Calculated properties

Task: estimate the r²SCAN+rVV10 result for H2O adsorbed on a full inhibitor layer of pivalic acid (bound by tBuCOOH → C5H9O2* + ½ H2; 3.4 per nm²) on Cu(111) (clean surface) (lateral cell area: 1.48 nm²).
Answer: shortest distance from the molecule's O to the surface's Cu 2.04 Å, shortest distance from the molecule's H to the surface's O 1.78 Å and total Bader charge of the adsorbed molecule 0.07 e